Calculated properties

Task: estimate the r²SCAN result for Co on the Al site at the Σ3 (111)[1-10] symmetric tilt grain boundary of CsCl-type NiAl (1.76 solute atoms per nm²).
Answer: shortest Co-Ni distance 2.32 Å, shortest Co-Al distance 2.81 Å, Bader charge of the Co solute 0.13 e, expansion normal to the boundary, relative to the clean one 0.00 Å and magnetic moment of the Co solute 1.94 μB